orthorhombic RuIrNiCu (space group Pmm2, #25), -1% uniaxial strain along [100] / GGA-PBE / average DOS within approximately ±0.2 eV of the Fermi level 1.013 states/eV per atom / average band velocity magnitude at EF 3.003 10⁵ m/s / strain energy 1.630 meV/atom